Computed values

At the HSE06 on r²SCAN geometries level, a Zn atom (bonded to 3 O; to 4 O without the defect; 3.89 Å from the defect) at an O vacancy holding two H (charge 0; as two H on metals; the missing O was bonded to 1 In and 2 Ga; nearest metals Ga at 2.1 Å, Ga at 2.4 Å, In at 2.5 Å, Ga at 2.9 Å and Ga at 3.3 Å) in amorphous In-Ga-Zn oxide (In:Ga:Zn = 1:4:1) (remark: such values missed their lab check; a learned potential made the glass) shows a ⁶⁷Zn quadrupole coupling constant (C_Q) of 41.4 MHz.
At the scalar-relativistic CCSD(T) level, an isolated pair of neutral Y and In atoms (lowest electronic state found, relative to the separate atoms) (remark: not checked against measurements) shows an interatomic potential energy U(r) at r = 1.5 Å of 32.95 eV, an interatomic potential energy U(r) at r = 1.6 Å of 22.88 eV, an interatomic potential energy U(r) at r = 1.8 Å of 11.07 eV and an interatomic potential energy U(r) at r = 2 Å of 5.100 eV.
At the RPBE//rev-vdW-DF2 level, the reaction Ti(N(CH3)2)2(Cp)* → Ti(N(CH3)2)2* + (Cp)* on Si-terminated C49-TiSi2(021) (axes a < c < b) (remark: this method puts whole depositions too far uphill) shows a reaction energy relative to isolated adsorbed species, without coadsorbate interactions of 0.00 eV.
According to r²SCAN+rVV10, MeSH adsorbed on amorphous SiO2 with 2.1 OSiMe3 and 2.1 OH per nm² (coverage 0.69 per nm², intact) (remark: not checked against measurements; distant slab atoms move, so it may depend on the cell's size; one small patch, and a learned potential made the glass; the surface is metastable, as it has a lower form) has an adsorption energy E_ads (negative = exothermic) of -0.52 eV.
At the r²SCAN-D4/SMD//B3LYP-D4 level, the aqueous cleavage of the Sc-N bond of Sc(OH)2(H2O)-NHSc(OH)2(H2O) (a cluster model of ScN) by HF2⁻ (3 further explicit waters, etchant at 1 mol/L, a path on which the metal first binds the new group) (remark: this method missed its lab check; the metal has fewer neighbors than in many solids, so may react far more easily than its film; the metal may hold too few waters; ωB97M-V's barriers on metals are below measured ones; forms with a further bridge, which can be much lower, were left out) shows an activation free energy at 25 °C (largest rise from the reactants or any earlier minimum) of 42.8 kJ/mol and a log₁₀(k_TST/s⁻¹) per bond (25 °C, [etchant] = 1 M) of 5.3.
According to r²SCAN on HSE06 geometries, the point defect Ga_Ti in rutile (TiO2) (charge +1, spin 1, about Cs symmetry, nucleus: Ti with 6 O at 1.83 to 2.13 Å, 2.12 Å from the atom with the most spin) has an e²qQ/h of ⁴⁷Ti of 15.7 MHz and an atomic spin population (Voronoi partitioning) of -0.039 electrons.
At the LAK on r²SCAN geometries level, an O atom (bonded to 2 In and 1 Ga; 3.66 Å from the defect) at an O vacancy (charge 0; the missing O was bonded to 3 In; nearest metals In at 1.7 Å, In at 1.9 Å, In at 2.0 Å, Zn at 3.1 Å and Zn at 3.4 Å) in underdense amorphous InGaZnO4 of density 4.75 g/cm³ (remark: such values missed their lab check; a learned potential made the glass) shows a nuclear quadrupole coupling constant C_Q of ¹⁷O of -3.95 MHz.
At the HSE06+rVV10 on r²SCAN+rVV10 geometries level, lone Ir atom on a substrate-free pristine GaSe single layer (remark: not checked against measurements; may not be converged; assumes that the spin changes freely) shows an energy barrier for passing through the monolayer from its lowest-energy site of 4.35 eV.
At the transition-state theory on rev-vdW-DF2//r²SCAN+rVV10 level, bis(cyclopentadienyl)ruthenium adsorbed on a full inhibitor layer of aniline (bound by aniline → C6H6N* + ½ H2; 1.9 per nm²), less one molecule per cell, on pristine Ru(0001) (1.57 nm² cell) (remark: not checked against measurements; with estimated vibrations) shows an Ea(molecular desorption, 250 °C) in the Arrhenius rate law of 2.17 eV, a log10 of the rate constant for non-dissociative desorption in s⁻¹ at 150 °C of -8.6, a log10 of the rate constant for non-dissociative desorption in s⁻¹ at 250 °C of -3.6 and a log10 of the rate constant for non-dissociative desorption in s⁻¹ at 350 °C of -0.3.
According to DFT (PBEsol), polar orthorhombic (Pca21) HfO2 with Y on 12.5% of the cation sites, Si on 6.25% of the cation sites and compensating vacancies on 3.12% of the O sites (stress-free, one quasi-random Hf26Y4Si2O62 cell) (remark: not checked against measurements; the polar phase is strongly distorted) has a bulk modulus K (VRH) of 151 GPa and a G_VRH of 78 GPa.
According to DFT (r2SCAN), an In atom (with a share of the trapped electrons; neighbours O at 2.15, 2.17, 2.18, 2.22 and 2.29 Å; nearest metal In at 2.94 Å; 1.89 Å from the defect) at an O vacancy holding one H (charge -1; as H on metal; the missing O was bonded to 2 In and 2 Zn; nearest metals In at 1.6 Å, In at 1.9 Å, In at 2.5 Å, Zn at 2.5 Å and Zn at 2.8 Å) in amorphous oxide with a metal composition of In:Ga:Zn = 5:1:6 (remark: a learned potential made the glass; it may ionize in a larger cell; metals trap two of the electrons, and in HSE06 such forms are almost never as stable as charge +1; includes a lasting rearrangement of the glass) has a s-electron gain inside the atomic sphere vs. the same atom with no defect of 0.06.
According to ωB97M-V//ωB97X-D3(BJ), the gas-phase reaction HfCpCl3 + Si(OCH3)(OSiH3)3 → Hf(OSi(OSiH3)3)Cl3 + cyclo[CH(CH3)CHCHCHCH] (second reactant: a molecular model of a methoxy group; surface modeled: silica) (remark: not checked against measurements; another of the model's groups binds in the highest saddle, which may lie too low) has an enthalpy of activation at 298 K (singlet pathway, from separated reactants) of 230.5 kJ/mol.